First-principles data

formula	space group	case	theory	remark	result
corundum (aluminum oxide)	-	S_O, net spin 1 μB at charge +3 and 0 μB at charge +2, in a metastable form at charge +3	DFT-r2SCAN	one charge is never the lowest (negative U); one charge would lose its carrier to a band; from an extrapolated curve; such barriers missed their lab check, and real ones can be far lower	Marcus barrier height for hole trapping at the defect with charge +2 0.43 eV
isolated Ag atom on free-standing monolayer h-BN with a 55-77 Stone-Wales defect	-	where it lands from above	r²SCAN+rVV10	this method missed its lab check; the atom heals the defect	out-of-plane position relative to the sheet center plane 2.72 Å
Cl at an interstitial site in amorphous In-Ga-Zn oxide (In:Ga:Zn = 1:3:2 at. ratio)	-	at a site where it rests at charge -1 as a chloride ion, with Cl bonded to Zn at 2.56 Å, In at 2.56 Å, Zn at 2.65 Å, Zn at 2.74 Å, Fermi level at the conduction band minimum, against ½Cl2	DFT-r2SCAN	a learned potential made the glass; not checked against measurements; one site in one model	defect formation energy E^f[X^q] for q = -1 -0.56 eV
gaseous BBr3(py)⁺	-	doublet, cation of: tribromo(pyridine)boron	ωB97X-D3(BJ)	-	maximum Hirshfeld spin population on a single Br atom 0.49; Hirshfeld spin population on the pyridine ligand 0.00
the reaction AlBr* → Al* + Br* on Mo(110)	-	-	optB88-vdW//rev-vdW-DF2	this method puts whole depositions too far uphill	reaction energy at infinite separation of the adsorbed species -0.49 eV
MoO2(NH)Cl2 on β-Mo2N(001) with both Mo and N atoms in the terminating layer	-	-	r²SCAN+rVV10//rev-vdW-DF2	the same calculation in rev-vdW-DF2 missed its lab check	formation energy referenced to solid Mo and gas-phase HCl, NH3, H2O and H2 -5.67 eV
bare CoSi2(111), ending in a Si-Co-Si trilayer	-	surface Co atom (bonded to 7 Si, and to 2 C of the adsorbate; 0.4 Å below the adsorbate-free surface's top heavy atom; one of 3 alike) beside intact adsorbed benzene, coverage 0.91 per nm²	PBEsol ΔSCF on r²SCAN+rVV10 geometries	its lab check passed, but had no case like this; its calibration, in a metal, may not carry over	Co 2p3/2 core-level binding energy relative to E_F (calibrated against one experimental peak) 778.69 eV
amorphous In-Ga-Zn oxide (In:Ga:Zn = 2:1:1)	-	O atom (bonded to 3 In and 1 Ga; 2.92 Å from the defect) at an O vacancy holding one H (charge -1; as H on metal; the missing O was bonded to 2 In and 1 Ga; nearest metals Ga at 1.5 Å, In at 1.7 Å, In at 2.3 Å, Ga at 3.8 Å and In at 3.9 Å)	DFT-r2SCAN	such values missed their lab check; a learned potential made the glass; metals trap two of the electrons, and in HSE06 such forms are almost never as stable as charge +1	¹⁷O quadrupolar coupling constant C_Q 1.48 MHz; electric-field-gradient (EFG) asymmetry η 0.77
an isolated pair of neutral Fe and Pd atoms	-	lowest electronic state found	scalar-relativistic r²SCAN	-	energy gap between the two lowest electronic configurations found at 0.35 Å 0.12 eV; energy gap between the two lowest electronic configurations found at 0.4 Å 0.58 eV; energy gap between the two lowest electronic configurations found at 0.45 Å 0.56 eV; energy gap between the two lowest electronic configurations found at 0.5 Å 0.37 eV; energy gap between the two lowest electronic configurations found at 0.6 Å 0.69 eV; energy gap between the two lowest electronic configurations found at 0.7 Å 0.75 eV
gaseous TiCpF3	-	name: (cyclopentadienyl)trifluorotitanium	r²SCAN-D4//ωB97X-D3(BJ)	not checked against measurements	IE_v 9.74 eV; adiabatic IP 9.21 eV; EA_v 0.31 eV; EA_adiab 0.86 eV; anion VDE 1.39 eV
ligand-exchange reaction [Cu(H2O)4]⁺ + C4H13N3 → [Cu(C4H13N3)(H2O)]⁺ + 3 H2O in aqueous solution	-	ligand, in any protonation state: diethylenetriamine	ωB97M-V/SMD//B3LYP-D4 with 12 explicit outer waters	this method missed its lab check; the method's mean absolute error on like measurements is 1.8 log units	log₁₀ K_bind (25 °C) 9.5; ΔG°_rxn(25 °C) -54.3 kJ/mol
the Σ17 (530)[001] symmetric tilt grain boundary in bcc Nb	-	-	DFT-r2SCAN	not checked against measurements; may depend on the cell's size	Griffith work of fracture to the crystal's plain, relaxed surfaces 3.66 J m⁻²
Cl on O's site in amorphous In-Zn oxide (In:Zn = 1:5)	-	at an O site originally bonded to Zn at 1.96 Å, Zn at 1.98 Å, Zn at 2.00 Å, In at 2.23 Å	DFT-HSE06	a learned potential made the glass; not checked against measurements; one site in one model; includes a lasting rearrangement of the glass	(+/-) thermodynamic transition level below the conduction band edge -1.59 eV
aqueous [TeOF5]⁻	-	octahedral, singlet	B3LYP-D4/C-PCM with no outer waters	-	shortest Te–F bond length 1.931 Å; maximum Te–F bond length 1.936 Å; length of the terminal Te–oxo bond 1.818 Å
titanium aluminide	P4/mmm, #123	freestanding 0.76-nm-diameter nanowire oriented along the [110] direction, indices of the four-atom cell, 8 atoms per repeat, as Al4Ti4, 300 K, current along the wire	PBEsol on rescaled r²SCAN geometries	not checked against measurements	ballistic-limit conductance (chemical potential shift Δμ = -0.2 eV) 5.26 G₀; ballistic-limit conductance (chemical potential shift Δμ = -0.1 eV) 5.25 G₀; ballistic-limit conductance (chemical potential shift Δμ = +0.1 eV) 5.09 G₀; ballistic-limit conductance (chemical potential shift Δμ = +0.2 eV) 5.53 G₀
otherwise clean GaN(10-10), with one Al atom in the nearest like top site that isn't bonded to the site	-	reaction CH3* + H* → CH4(g) (recombinative desorption) at two bonded surface atoms (Ga-CH3 and N-H), 1.32 nm² cell	transition-state theory on RPBE//r²SCAN+rVV10	r2SCAN+rVV10 missed its lab check on barriers	log₁₀ of the first-order rate constant for barrier crossing at 700 °C, in s⁻¹ 1.6; log₁₀ of the first-order rate constant for barrier crossing at 900 °C, in s⁻¹ 3.6; log₁₀ of the first-order rate constant for barrier crossing at 1100 °C, in s⁻¹ 5.0